Calculated properties

crystal, symmetry, system, functional, remark, result
Au2Ag, I4/mmm, on the lattice of Au2In, r2SCAN, -, theoretical E_gap 0.00 eV
Ti2VNi, P4/mmm, -, OFR2, -, density of states within about 0.2 eV of the Fermi energy 1.122 states/eV per atom; average vF 3.041 10⁵ m/s
In2LaMg6, "P4/mmm, no. 123", at the lattice parameters of SrMg6In2, HSE06, -, density of states within about 0.2 eV of the Fermi energy 0.346 states/eV per atom
PS2, "P21, no. 4", -, HSE06+D3(BJ), -, volume 20.7 Å³/atom
Ga3PdSr2, "P-6m2, no. 187", -, HSE06, -, theoretical E_gap 0.00 eV
O2SbY2, "I4/mmm, no. 139", at the lattice parameters of Y2BiO2, HSE06, -, theoretical E_gap 0.00 eV
FeNi2Te4, "C2/m, no. 12", under 7.5 GPa pressure, PBEsol, without LO-TO splitting, ω_max(Γ) 246 cm⁻¹
Bi2OTe2, "C2/m, no. 12", -, r2SCAN+D3(BJ), -, heat of formation -0.57 eV/atom